According to r²SCAN, the 193Ir Mössbauer spectrum of ZrIr2 [Fd-3m] has an Ir quadrupole splitting of -3.30 mm/s, an EFG tensor eigenvalue V_zz for Ir of -21.4 ×10²¹ V/m² and a η of the EFG at Ir of 0.00.
At the r²SCAN level, CrRh4Pt [Pmmm] shows an EFG tensor eigenvalue V_zz for Pt of -3.65 ×10²¹ V/m² and a η of the EFG at Pt of 0.17.
At the r2SCAN+U level, Ni3TeO8 [P2] shows a per-axis rms displacement of Ni atoms from equilibrium at 298 K of 0.058 Å, a per-axis rms displacement of Te atoms from equilibrium at 298 K of 0.051 Å and a per-axis rms displacement of O atoms from equilibrium at 298 K of 0.073 Å.
At the r²SCAN level, ScZrPtGa [Amm2] shows an EFG tensor eigenvalue V_zz for Pt of 28.1 ×10²¹ V/m² and a η of the EFG at Pt of 0.38.
At the r2SCAN+U level, PuAm2O6 [P-3m1] shows a lowest plasmon energy of 15.36 eV and a width of the hyperbolic frequency range of 0.00 eV.
At the r2SCAN+SOC level, NiCo2IrSe8 [P2/m] shows an anisotropy constant K of 0.11 MJ/m³ and a magnetocrystalline anisotropy energy of 0.051 meV per magnetic atom.
At the r²SCAN level, the 197Au Mössbauer spectrum of La6AuAl2 [P-62m] shows an Au quadrupole splitting of 3.20 mm/s, an EFG tensor eigenvalue V_zz for Au of 30.1 ×10²¹ V/m² and a η of the EFG at Au of 0.03.
According to r2SCAN+SOC, CaPa2MoO8 [Cmmm] has an anisotropy constant K of 1.04 MJ/m³ and a magnetocrystalline anisotropy energy of 1.1 meV per magnetic atom.
At the r²SCAN level, LaHgO2Br [P2_1/m] shows an EFG tensor eigenvalue V_zz for Hg of -62.8 ×10²¹ V/m² and a η of the EFG at Hg of 0.16.
According to r2SCAN+SOC, BaCr2P2 [I4/mmm] has a Cr orbital magnetic moment (spin quantization axis along c) of -0.016 μB and a Cr orbital magnetic moment (spin quantization axis along a) of -0.016 μB.
At the HSE06+SOC level, electrons in gamma-Ge3N4 [Fd-3m] shows a (PF/τ)_max (300 K) of 7.7 ×10¹⁰ W/(m K² s), a (PF/τ)_max (600 K) of 23 ×10¹⁰ W/(m K² s) and a (PF/τ)_max (900 K) of 46 ×10¹⁰ W/(m K² s).
At the r²SCAN level, Ba3Sc2O5F2 [I4/mmm] shows a polaron mass for electrons of 1.3 mₑ.